Within r²SCAN, an O atom (bonded to 2 Ga and 2 Zn at 1.84 to 2.04 Å) in a-InGaZnO$_4$ (cooling rate 270 K/ps) (quenched structure 6, no defects) (remark: such values missed their lab check; a learned potential made the glass) is found to have a ¹⁷O quadrupole coupling constant (C_Q) of -3.18 MHz and a η (EFG) of 0.47.